DFT results

## copper vanadium oxide (CuV₆O₁₅) [P1, triclinic], share: 15
HSE06 with 15% exact exchange results
HSE06 band gap with 15% exact exchange: 0.00 eV